Computed values

compound	space group	case	theory	surface energy [J/m2]
MgIn2S4	Imma	(001) surface	DFT-LDA	0.74
OSc4Zr	C2/c	(20-1) face	r2SCAN+rVV10	1.65
Ni2Si2Y	I4/mmm	(105) face, nonmagnetic calculation	r²SCAN	1.77
HfZrOs2	Fm-3m	(111) surface	r2SCAN+rVV10	3.34
K3SbTe3	P213	(210) surface	r2SCAN+rVV10	0.31
Al8Ho2Ni	P4/mmm	(113) face, nonmagnetic calculation	r²SCAN	1.35
OZr4	R-3	(0001) face	GGA-PBEsol	1.84
HfMoTc	Imma	(121) surface	r²SCAN	2.77
SbTc2Ti	Fm-3m	(110) face	GGA-PBEsol	2.19
Ba6O18PtTi5	P3m1	(10-10) face	r2SCAN+rVV10	1.36
Ca2Mn3O8	C2/m	(31-1) face	r²SCAN	0.98
HgAlI4	P-1	(110) surface	r2SCAN+rVV10	0.14